Calculated properties

ordered Hf<sub>0.5</sub>Zr<sub>0.5</sub>SnS<sub>4</sub> (Pm, monoclinic); MS2; orientationally averaged effective hole mass (harmonic average) 0.773 m₀
KAgTe (P4/nmm), (100) surface, 9.4 Å film; DFT (PBEsol); electron affinity (EA) 2.64 eV
AlScYN<sub>3</sub> (P3m1, trigonal), O dopant on a N site (ON) (next to 3 Sc and 3 Y), 1 in every 12 substituted; DFT (PBEsol) (remark: doubtful: it includes the strain energy of another functional's geometry); substitutional energy -2.82 eV
matlockite-type BaFCl (P4/nmm, tetragonal), neutral vacancy on the Cl sublattice (VCl), 24 atoms/cell; DFT (PBEsol); total spin moment m<sub>s</sub> of the cell 1 μB; largest atomic spin magnetic moment 0.016 μB
HfSSe (P2/m, monoclinic); DFT-LDA; theoretical VBM–CBM gap 0.25 eV
Pd<sub>2</sub>Pt<sub>3</sub>(10-11) (R-3m, rhombohedral), 7.1 Å thick layer; DFT (PBEsol); surface energy γ 2.13 J/m²
Zr<sub>3</sub>C<sub>2</sub>N(10-10) (P6<sub>3</sub>22, hexagonal), 9.7 Å thick layer; r2SCAN+SOC; near-Fermi-level density of states (DOS, window half-width ≈ 0.2 eV) 0.370 states/eV per atom
Ag<sub>2</sub>ReCl<sub>6</sub> (R-3, rhombohedral); HSE06@PBE; theoretical VBM–CBM gap 2.29 eV